DFT results

| Compound | Space group | Functional | Result |
|---|---|---|---|
| BaAg2Ta2O7 | I4/mmm | r2SCAN | average on-site IFC (Ag) 57 N/m; average on-site IFC (Ba) 154 N/m; average on-site IFC (Ta) 419 N/m; average on-site IFC (O) 182 N/m |
| CdGaAsS | R3m | r2SCAN | average on-site IFC (Cd) 95 N/m; average on-site IFC (Ga) 148 N/m; average on-site IFC (As) 168 N/m; average on-site IFC (S) 135 N/m |
| ScNbO4 | I41/a | r2SCAN | average on-site IFC (Sc) 185 N/m; average on-site IFC (Nb) 568 N/m; average on-site IFC (O) 228 N/m |
| Zr$_3$O$_3$N$_2$ | Cm | r2SCAN | average on-site IFC (Zr) 339 N/m; average on-site IFC (O) 192 N/m; average on-site IFC (N) 259 N/m |
| MnSc$_2$Se$_4$ | C2/m | r2SCAN | average on-site IFC (Mn) 61 N/m; average on-site IFC (Sc) 120 N/m; average on-site IFC (Se) 103 N/m |
| SrLaON | R3m | r2SCAN | average on-site IFC (Sr) 106 N/m; average on-site IFC (La) 170 N/m; average on-site IFC (O) 67 N/m; average on-site IFC (N) 106 N/m |
| BaAlSiH | P3m1 | r2SCAN | average on-site IFC (Ba) 79 N/m; average on-site IFC (Al) 142 N/m; average on-site IFC (Si) 118 N/m; average on-site IFC (H) 65 N/m |
| Cs$_2$UO$_4$ | I4/mmm | r2SCAN | average on-site IFC (Cs) 43 N/m; average on-site IFC (U) 623 N/m; average on-site IFC (O) 136 N/m |